amorphous Si3N4 surface with 4.3 NH2 and 4.3 NH groups per nm², surface N atom (bonded to 2 Si; accepting an H bond from N; 1.8 Å below the adsorbate-free surface's top heavy atom) beside intact adsorbed BuNH2, θ = 0.86 nm⁻² / r2SCAN+rVV10 (remark: one small patch, and a learned potential made the glass; the surface is metastable, as it has a lower form; a bond of the surface opens) / min. N-Si bond distance: 1.64 Å / longest N–Si bond length: 1.66 Å / H···acceptor distance of the hydrogen bond accepted from N: 1.75 Å